At the RPBE level, a dangling bond on a twofold-coordinated N atom (two Si neighbors) close to the SiO$_{2}$/Si$_{3}$N$_{4}$ interface (4.9 Å into the amorphous Si3N4 from interface 1, total charge 0, reaction: N-H → bare N + H on a nearby anion) (remark: one path at one site in one model; not checked against measurements) shows a forward barrier height of 1.95 eV, a reverse activation energy of 0.32 eV and a ΔE = E$_{final}$ − E$_{initial}$ of 1.62 eV.

At the r²SCAN level, host-network oxygen near the interface of a-InGaZnO$_{4}$ covered by a-Al$_{2}$O$_{3}$ (0.2 Å into the amorphous InGaZnO4 from interface 1, total charge +1, reaction: O-H → H on another O, sought towards the channel's middle) (remark: one path at one site in one model; not checked against measurements) shows a forward barrier height of 0.11 eV, a reverse activation energy of 0.32 eV and a ΔE = E$_{final}$ − E$_{initial}$ of -0.21 eV.

According to RPBE, an O vacancy near the interface of monoclinic HfO2(001) on amorphous SiO2 (2.5 Å into the monoclinic HfO2 from interface 1, total charge 0, reaction: among the atoms of the O vacancy + H2, a step that breaks Hf-H and forms Hf-H and Hf-H) (remark: one path at one site in one model; a more direct path may be much lower; the start was held apart, and is no minimum; a doubtful saddle; no saddle lies above both ends; not checked against measurements) has a forward barrier height of 0.00 eV.

At the r2SCAN+rVV10 level, a Si dangling bond (two Si and one O back bonds) near the interface of Al-doped HfO$_{2}$/SiO$_{2}$/Si(001) (0.5 Å into the Si from interface 1, the upper (001) face of Si against SiO2, total charge 0, reaction: Si• + H2 → Si-H + H) (remark: one path at one site in one model; the same calculation in HSE06 missed its lab check) shows a forward barrier height of 0.88 eV.